First-principles data

Compound  System  Method  Remark  Result
MoO₂Cl₂(ads) → MoO₂Cl(ads) + Cl(ads) on Mo(110) at an O precoverage of 10.7 nm⁻²  cell cross-section 1.12 nm^2  RPBE//rev-vdW-DF2  the layer has a lower arrangement that the search missed; the saddle has no imaginary mode on a rigid slab; the layer rearranges into a higher form than its reference, and a lower one may exist; DFT didn't follow the whole path  transition-state energy relative to the gas-phase reactant -0.48 eV; ΔETS relative to the clean surface (gas-phase reference for both) 1.91 eV
the reaction HCOOH* → CHOH* + O* on Ir(111) precovered with 3.1 acac per nm²  1.61 nm² cell, acac: acetylacetonate  RPBE//rev-vdW-DF2  the layer has a lower arrangement that the search missed; counts from the reactant's rearranged layer; the top may be too high, as its layer is in a higher form than the reactant's; the search may have missed a lower arrangement of the layer  transition-state energy relative to the gas-phase reactant 2.77 eV
reaction Rh(Me-amd)(CO)2* → Rh(Me-amd)(CO)* + CO* on Rh(111) precovered with 7.6 CO per nm²  1.57 nm² cell, Me-amd: N,N'-dimethylacetamidinate  rev-vdW-DF2  this method missed its lab check on clean surfaces' barriers; any barrier to entering the layer is left out  transition-state energy relative to the gas-phase reactant -2.50 eV
dissociation of adsorbed RuOF₄ into adsorbed RuOF₃ and F on NH-precovered Ru(0001) (7.9 NH per nm²)  cell cross-section 1.02 nm^2  RPBE//rev-vdW-DF2  the barrier may be too high, as the path starts above the reactants' lowest state; the layer rearranges into a higher form than its reference, and a lower one may exist  transition-state energy relative to the gas-phase reactant -1.51 eV; ΔETS relative to the clean surface (gas-phase reference for both) 1.33 eV